hydroxylated α-cristobalite SiO2(101) (single silanols, 4.9 OH/nm²), reaction O-SiMe(NMe2)2* + H2O → O-SiMe(NMe2)(OH)* + HNMe2 (co-reactant's ligand exchange; following O-H* + SiMe(NMe2)3 → O-SiMe(NMe2)2* + HNMe2; the grafted Si is bonded to one O of the surface), 1.63 nm² cell by HSE06-D3(BJ)//r2SCAN+rVV10 with a ωB97M-V cluster correction (remark: not checked against measurements) -> pre-reaction adsorption energy (negative = energetically favorable) -0.72 eV, reaction energy after byproduct desorption, relative to the separated reactants -0.19 eV
Ge(111) whose top-layer Ge atoms each carry one Br, etch step (*Ge)3GeBr + NH3(g) → (*Ge)3Ge(NH2) + HBr(g) (NH3 replacing Br), 1.25 nm² cell by HSE06-D3(BJ)//r2SCAN+rVV10 with a ωB97M-V cluster correction (remark: not checked against measurements) -> adsorption energy of the reactant in the initial state, negative when bound -0.14 eV
Si(100)-2×1 saturated with coadsorbed OH and H (one pair per dimer, all OH on one side of the row), reaction O-H* + ZrCp(NMe2)3 → O-Zr(C5H5)(NMe2)2* + HNMe2 (first ligand exchange), 1.18 nm² cell by HSE06-D3(BJ)//r2SCAN+rVV10 (remark: not checked against measurements) -> pre-reaction adsorption energy (negative = energetically favorable) -1.11 eV, reaction energy after byproduct desorption, relative to the separated reactants -1.67 eV, reaction energy at the best site found, after byproduct desorption and relative to the separated reactants -1.92 eV, ΔE_rxn from separated reactants to products still adsorbed on the surface -1.82 eV, gaseous product desorption energy 0.15 eV
β-Si3N4(0001) terminated with 6.0 NH2 and 6.0 NH groups per nm², reaction CoCp(CO)2 → Co(C5H5)(CO)* + CO (neutral ligand's displacement), 1.50 nm² cell by r2SCAN+rVV10 (remark: not checked against measurements) -> ΔE_ads before reaction (negative if bound) -0.57 eV, net reaction energy including product desorption, from separated reactants to separated products 0.92 eV, reaction energy to the adsorbed product state, referenced to the separated reactants, before desorption 0.62 eV, product desorption energy 0.30 eV